DFT results

Calculations on the reaction Mo(CH3C(CH2)(CH3)N)((CH3)3CN)(N(CH3)2)2* → Mo((CH3)3CN)(N(CH3)2)2* + CH3C(CH2)(CH3)N* on Mo(111) with RPBE//rev-vdW-DF2 (remark: this method puts whole depositions too far uphill) yield an energy of reaction with all species adsorbed separately of -2.35 eV.